Calculated properties

crystal  system  functional  remark  result
reaction Ru(CH2CHCHCH2)(PhEt)* → Ru(CH2CHCHCH)(PhEt)* + H* on Ru(0001) precovered with 10.1 H per nm²  1.59 nm² cell, PhEt: ethylbenzene  RPBE//rev-vdW-DF2  the barrier may be far too high, as the path may not begin at the reactant's lowest pose; the search may have missed a lower arrangement of the layer  forward barrier E_a,fwd, referenced to the adsorbed reactant 1.26 eV; E_TS relative to the gas-phase reactant 1.28 eV; change in transition-state energy from the clean surface, with both energies relative to the gas 0.84 eV
bond scission of adsorbed CHC(C)O that gives CC(C)O* and H* on molybdenum (111)  -  RPBE//rev-vdW-DF2  -  forward barrier E_a,fwd, referenced to the adsorbed reactant 1.36 eV